Calculated properties

| Formula | Symmetry | System | Theory | Remark | Result |
|---|---|---|---|---|---|
| F-terminated α-Al2O3(0001) (10.2 F/nm²) | - | top Al atom (originally bonded to 3 F and 3 O) carrying 3 OCH3 (the surface has 3 F fewer), surface: rebuilt, cell area: 1.37 nm² | r2SCAN+rVV10 | the starting site has a lower form; the surface has many rebuilt forms, and lower ones may exist | Bader charge of the Al atom 2.60 e; total Bader charge of the ligands -2.55 e; outward displacement of the Al atom -0.04 Å; length of the Al atom's shortest bond to the surface 1.92 Å; number of the Al atom's remaining bonds to the surface 3 |
| surface site with coordination number 5 on α-AlF3(01-12) | - | top Al atom (originally bonded to 5 F) carrying 1 THF, A = 1.92 nm² per surface cell | r2SCAN+rVV10 | - | Bader charge of the Al atom 2.66 e; total Bader charge of the ligands 0.05 e; outward displacement of the Al atom 0.26 Å; length of the Al atom's shortest bond to the surface 1.79 Å; number of the Al atom's remaining bonds to the surface 5 |
| low quartz (silicon(IV) oxide) | - | aluminum substituting for silicon | r2SCAN meta-GGA | - | Bader charge of the Al atom (defect charge -1) 2.60 e |
| Al on Ru's site in a stack of amorphous Al2O3 between Ru(0001) electrodes | - | outermost electrode layer at interface 1, site coordinated by 1 O + 9 Ru, 10.5×10¹³ cm⁻² | HSE06 hybrid DFT | one site in one model; run without spin | Bader charge of the Al atom 2.09 e |
| unpassivated clean GaAs(110) surface | - | neutral Al atom on Ga's site, lateral cell area of 1.35 nm² | r2SCAN+rVV10 | - | Bader charge of the Al atom (in the top atomic layer) 1.95 e; Bader charge of the Al atom (in the second atomic layer) 2.07 e; Bader charge of the Al atom (in the third atomic layer) 2.09 e; Bader charge of the Al atom (in the fourth atomic layer) 2.10 e; Bader charge of the Al atom (in the sixth atomic layer) 2.10 e |
| Al on Mo's site in a stack of monoclinic HfO2(010) between Mo(110) electrodes | - | in the electrode's outer plane at interface 1, at a site bonded to 10 Mo + 1 O, 9.4×10¹³ per cm² | HSE06 hybrid DFT | one site in one model | Bader charge of the Al atom 1.17 e |
| Al substituting for Mo in an amorphous Al2O3 capacitor with Mo(110) electrodes and 6.2 additional O atoms per nm² | - | interface #1, 1.0 Å from the electrode's outermost atomic layer, first shell of 6 Mo and 3 O, 8.9×10¹³/cm² | DFT (PBEsol) | one site in one model | Bader charge of the Al atom 1.87 e |
| anatase titanium(IV) oxide | I4_1/amd, #141 | aluminum substituting for titanium | r2SCAN meta-GGA | this charge state isn't settled | Bader charge of the Al atom (defect charge +3) 2.60 e; Bader charge of the Al atom (defect charge +2) 2.60 e; Bader charge of the Al atom (defect charge -1) 2.61 e |
| Al on Ti's site in a stack of amorphous Al2O3 between TiN(001) electrodes | - | outermost electrode layer at interface 1, site coordinated by 5 N + 1 O, 8.6×10¹³ cm⁻² | DFT (PBEsol) | one site in one model | Bader charge of the Al atom 2.48 e |
| amorphous-state AlOF | - | top Al atom (originally bonded to 4 F and 2 O) carrying 2 C2H5 (the surface has 2 F fewer), surface: rebuilt, cell area: 1.39 nm² | r2SCAN+rVV10 | a state may be metastable; one site of one small amorphous model | Bader charge of the Al atom 2.50 e; total Bader charge of the ligands -1.52 e; outward displacement of the Al atom 0.10 Å; length of the Al atom's shortest bond to the surface 1.82 Å; number of the Al atom's remaining bonds to the surface 3 |
| zircon-type hafnium(IV) silicate | - | aluminum interstitial | r2SCAN meta-GGA | may be far off, from a poor partition | Bader charge of the Al atom (defect charge +3) 2.59 e; Bader charge of the Al atom (defect charge +1) 2.57 e |
| cristobalite-like germanium(IV) selenide | I-42d, #122 | aluminum substituting for germanium | r2SCAN+rVV10 | - | Bader charge of the Al atom (defect charge -1) 2.24 e |
| tetragonal BaTiO3 | P4mm | interstitial Al | r2SCAN meta-GGA | the perfect host is probably unstable at 0 K | Bader charge of the Al atom (defect charge +3) 2.54 e |
| clean InP(110) | - | reaction Al (adatom) + In (top layer) → Al (top layer) + In (adatom) (incorporation of an adatom), 1.47 nm² cell | r2SCAN+rVV10 | charges from the smooth valence density | Bader charge of the Al atom (as an adatom) 1.24 e; Bader charge of the Al atom (in the top layer) 1.99 e |
| unpassivated clean GaN(10-10) surface | - | reaction Al (adatom) + Ga (top layer) → Al (top layer) + Ga (adatom) (incorporation of an adatom), lateral cell area of 1.32 nm² | r2SCAN+rVV10 | - | Bader charge of the Al atom (as an adatom) 0.94 e; Bader charge of the Al atom (in the top layer) 2.44 e |
| Al on N's site in a stack of amorphous HfO2 between TiN(001) electrodes with 5.2 more O per nm² | - | 0.7 Å from the electrode's outer plane at interface 1, at a site bonded to 1 Hf + 5 Ti, 8.6×10¹³ per cm² | DFT (PBEsol) | one site in one model; the defect moves or rebonds away from this site; includes another atom's leaving its site | Bader charge of the Al atom 2.00 e |
| 3R-moly disulfide | - | aluminum substituting for molybdenum | r2SCAN+rVV10 | this charge state isn't settled | Bader charge of the Al atom (defect charge 0) 2.38 e; Bader charge of the Al atom (defect charge -1) 2.38 e |
| cubic SrTiO3 | Pm-3m | interstitial Al | r2SCAN meta-GGA | - | Bader charge of the Al atom (defect charge +3) 2.53 e |
| Al_Ti in an MIM capacitor (orthorhombic Hf0.5Zr0.5O2 insulator, TiN(111) electrodes) | - | electrode surface layer at interface 1, site coordination 3 N + 1 O + 1 Zr, 6.3×10¹³/cm² | r2SCAN meta-GGA | one site in one model; includes another atom's leaving its site; unstable Bader basins | Bader charge of the Al atom 0.29 e |
| 4H-carborundum | - | aluminum substituting for carbon, Wyckoff 2b site, 4-fold coordinated by Si, mean neighbour distance 1.88 Å | r2SCAN meta-GGA | this charge state isn't settled | Bader charge of the Al atom (defect charge +5) 2.04 e; Bader charge of the Al atom (defect charge +4) 2.18 e; Bader charge of the Al atom (defect charge +3) 2.26 e; Bader charge of the Al atom (defect charge +2) 1.85 e; Bader charge of the Al atom (defect charge +1) 1.92 e; Bader charge of the Al atom (defect charge -1) 2.05 e |
| Al substituting for Ti in a stack of amorphous SiO2 sandwiched between TiN(001) electrodes, with 1.7 nm⁻² of excess O | - | interface 1, first electrode layer from the oxide, 5 nitrogen neighbours, N = 8.6×10¹³ cm⁻² | DFT (PBEsol) | one site in one model | Bader charge of the Al atom 2.44 e |
| Al on W's site in a stack of amorphous SiO2 between W(110) electrodes with 1.8 more O per nm² | - | in the electrode's outer plane at interface 1, at a site bonded to 2 O + 8 W, 8.8×10¹³ per cm² | LAK | one site in one model; unstable Bader basins | Bader charge of the Al atom 1.67 e |